Simulation summary

We ran GGA-PBE on Cd substituting for Ga (site 1 of 2) in InGa2AlO6 (Cm) (1 in 6) and found that its net magnetic moment of the simulation cell (spin only) is 1 μ_B and its highest spin magnetic moment among all atomic sites is 0.159 μ_B. When a Hf-for-In substitution (site 1 of 2) in ordered In0.4Ga0.4Al0.2P (Cm) (substitution level 1/6) is calculated with GGA-PBEsol (remark: doubtful), the net magnetic moment of the simulation cell (spin only) is 0.114 μ_B and the highest spin magnetic moment among all atomic sites is 0.041 μ_B. We ran DFT-LDA on Cu substituting for Ni (site 1 of 2) in Li3Ti2Ni2O8 (C2/m) (1 in 4) (remark: doubtful: the moment doesn't fit the electron count, so bands are partly filled on this k-mesh) and found that its net magnetic moment of the simulation cell (spin only) is 4.706 μ_B and its highest spin magnetic moment among all atomic sites is 1.396 μ_B. We ran GGA-PBE on a Ta-for-Hf substitution (site 1 of 2) in ordered HfGe0.5Si0.5O4 (I-4) (substitution level 1/4) and found that its net magnetic moment of the simulation cell (spin only) is 1 μ_B and its highest spin magnetic moment among all atomic sites is 0.689 μ_B. We ran GGA-PBE on C substituting for N in AlBN2 (P-4m2) (1 in 16) and found that its net magnetic moment of the simulation cell (spin only) is 1 μ_B and its highest spin magnetic moment among all atomic sites is 0.625 μ_B. When a neutral missing As atom (site 2 of 5) in In6PAs5 (P3m1) (cell size N_atoms = 36) is calculated with r²SCAN (remark: doubtful), the net magnetic moment of the simulation cell (spin only) is 0.993 μ_B. We ran GGA-PBEsol on Ti substituting for In (next to 4 As) in In2GaPAs2 (Imm2) (1 in 10) (remark: doubtful: the moment doesn't fit the electron count, so bands are partly filled on this k-mesh) and found that its net magnetic moment of the simulation cell (spin only) is 0.750 μ_B and its highest spin magnetic moment among all atomic sites is 0.682 μ_B. We ran GGA-PBEsol on Ga substituting for Si in CePd2Si2 (I4/mmm) (under -1.6% of biaxial strain in the (001) plane, 1 in 10) (remark: doubtful) and found that its net magnetic moment of the simulation cell (spin only) is 1.166 μ_B. We ran PW91 on P substituting for C (site 1 of 3) in 6H-SiC (P63mc) (1 in 24) (remark: doubtful) and found that its net magnetic moment of the simulation cell (spin only) is 0.372 μ_B and its highest spin magnetic moment among all atomic sites is 0.009 μ_B. When a neutral N vacancy (site 7 of 8) in ScB7N8 (Cm) (48-atom cell) is calculated with r²SCAN (remark: doubtful), the net magnetic moment of the simulation cell (spin only) is 1 μ_B. When a C-for-N substitution (6-fold site) in TaLaN2O (Fmmm) (6.25% C-doped) is calculated with r²SCAN, the net magnetic moment of the simulation cell (spin only) is 1 μ_B and the highest spin magnetic moment among all atomic sites is 0.280 μ_B. We ran GGA-PBE on a neutral Pd antisite on the Zr site (10-fold site) in Sn2NiPdZr2 (R3m) (cell size N_atoms = 24) (remark: doubtful) and found that its net magnetic moment of the simulation cell (spin only) is 0.439 μ_B and its highest spin magnetic moment among all atomic sites is 0.047 μ_B.